First-principles data

Crystal, Symmetry, System, Functional, Average DOS within approximately ±0.2 eV of the Fermi level [states/eV per atom], Strain-induced change in total energy [meV atom⁻¹], Applied uniaxial stress (σ > 0 for tension) [GPa]
monoclinic Ti4NbN5, "C2/m, no. 12", -1% uniaxial strain along [100], GGA-PBE, 0.433, 1.181, -3.749